First-principles data

crystal & symmetry & system & experiment & method & remark & result \\
\hline
Cu6AlSn & Pmm2 & - & - & PBE & - & calculated E_g 0.00 eV \\
SnSiO4 & No. 109 & under biaxial strain of -2.4% in the (001) plane & - & r2SCAN & - & m_h* (harmonic average over directions) 1.319 m_e; elastic strain energy 15.16 meV/atom; average in-plane stress (tensile positive) -10.15 GPa \\
CSi7 & No. 146 & under biaxial strain of +1.6% in the (0001) plane & - & r2SCAN & - & D(E) averaged from about 0.2 eV below to about 0.2 eV above E_F 0.100 states/eV per atom \\
BiAsO4 & I-4 & - & - & PBEsol & doubtful & m_h* (harmonic average over directions) 6.258 m_e \\
Pb3SO6 & - & freestanding sheet & - & PBEsol & - & ionisation energy 5.99 eV \\
PtNiTe2 & No. 160 & under biaxial strain of +1% in the (0001) plane & - & LDA & - & D(E) averaged from about 0.2 eV below to about 0.2 eV above E_F 0.512 states/eV per atom; mean carrier speed at the Fermi energy 6.881 10⁵ m/s; elastic strain energy 2.056 meV/atom; average in-plane stress (tensile positive) 1.639 GPa \\
CaSn2CdO4 & No. 6 & - & - & PBE & - & volume per atom 19.7 Å3/atom \\
SnSi2O6 & No. 5 & using the GeSi2O6 cell parameters & - & mBJ & - & CBM effective mass 0.71 m_e \\
GeSSe & - & freestanding sheet, in-plane strain: +1.6%, biaxial & - & HSE06 & - & calculated E_g 0.89 eV \\
orthorhombic molybdenum hemicarbide & - & uniaxially strained by +3% along [100] & - & PBE & - & volume per atom 12.6 Å3/atom \\
PbTi2NbO6 & No. 155 & - & - & r2SCAN & - & D(E) averaged from about 0.2 eV below to about 0.2 eV above E_F 0.300 states/eV per atom; electron spin polarization in an energy window around E_F 67.27 %; largest local magnetic moment (spin contribution) 0.523 μB \\
Y6ScAlN8 & C2/m & - & - & SevenNet-0 (machine-learned potential) & - & ΔE_f -1.60 eV per atom \\
SiO2 & Ima2 & -1.6% biaxial strain in the (001) plane & - & GLLB-SC & doubtful & m_h* (harmonic average over directions) 4.078 m_e \\
β-NaS & P63/mmc & - & - & PBE & - & calculated E_g 1.25 eV \\
K6ZnTe4 & No. 186 & under biaxial strain of -1% in the (0001) plane & - & PBE & - & a-axis lattice constant 10.87 angstrom; unit-cell parameter c 8.565 angstrom; density 3.069 g/cm^3; avg. NN distance r_NN 3.169 angstrom; minimum distance from Zn to its nearest neighbors 2.744 angstrom; d_max from Zn to its first coordination shell 2.763 angstrom \\
PbSiCSn & No. 156 & - & - & r2SCAN+rVV10 & - & D(E) averaged from about 0.2 eV below to about 0.2 eV above E_F 0.281 states/eV per atom \\
Mo2P & I41/amd & - & - & LAK & - & calculated E_g 0.00 eV \\
fcc copper & - & - & bulk modulus 137.8 GPa & PBEsol & - & incompressibility 165 GPa \\
BaSr2Ti3O9 & No. 65 & under biaxial strain of +2% in the (001) plane & - & PBEsol & - & d_max from Ba to its first coordination shell 2.878 angstrom; ε_⊥ (normal to the (001) plane) -1.177 % \\
caesium peroxide (CsO) & No. 71 & uniaxial ε_[001] = +3%, ε_⊥ = 0 & - & PBEsol & - & avg. NN distance r_NN 2.213 angstrom; minimum distance from Cs to its nearest neighbors 2.930 angstrom; d_max from Cs to its first coordination shell 3.139 angstrom \\
2H-NbS2 & P63/mmc & at 8 GPa & NbS2 (2H, P63/mmc) at ambient pressure: band gap 0 eV (a metal, no gap) & PBE+D3(BJ) & - & calculated E_g 0.00 eV \\
VCrSe2 & No. 12 & - & - & PBE & - & a-axis lattice constant 6.237 angstrom; unit-cell edge length b 3.866 angstrom; unit-cell parameter c 6.005 angstrom; density 5.986 g/cm^3; avg. NN distance r_NN 2.576 angstrom; conventional-cell β 91.78 degrees \\
RbCu4S3 & No. 123 & +1.8% shear deformation between [110] and [001] & - & PBE+D3 & - & D(E) averaged from about 0.2 eV below to about 0.2 eV above E_F 0.471 states/eV per atom; elastic strain energy 0.424 meV/atom; shear stress 0.408 GPa \\
yttrium(III) iodide (YI3) & - & freestanding sheet & - & PET-MAD-S 1.6+D3(BJ) (machine-learned potential) & - & average in-plane Young's modulus Y_2D 14.21 N/m \\
AgMn4O8 & No. 166 & - & - & PET-OMat-S (machine-learned potential) & - & softest optical mode frequency at q = 0 (negative if unstable) -260.6 cm⁻¹ \\
InGaAlAs3 & No. 156 & - & - & PET-OMAD-S (machine-learned potential) & - & volume per atom 24.6 Å3/atom \\
TaNbRu2 & P4/mmm & - & - & PET-MAD-S 1.6 (machine-learned potential) & doubtful: it relaxed to a cell whose proportions differ from the given one's by over 8% & incompressibility 203 GPa \\
Pb3SSe2 & No. 164 & - & - & WC & doubtful: it includes the strain energy of another functional's geometry & ΔE_f -0.54 eV per atom \\
Sc2InAlO6 & No. 146 & under biaxial strain of -1% in the (0001) plane & - & SevenNet-0 (machine-learned potential) & - & volume per atom 11.2 Å3/atom \\
rock-salt GaN & Fm-3m & -3% biaxial strain in the (001) plane & - & SevenNet-0+D3(BJ) (machine-learned potential) & - & elastic strain energy 14.79 meV/atom; average in-plane stress (tensile positive) -8.925 GPa \\
W3Mo2 & No. 69 & under biaxial strain of -3% in the (001) plane & - & EAM (force field) & - & elastic strain energy 51.06 meV/atom; average in-plane stress (tensile positive) -18.20 GPa \\
cubic perovskite lead metastannate & - & - & - & r2SCAN & doubtful: it includes the strain energy of another functional's geometry & ΔE_f -1.55 eV per atom \\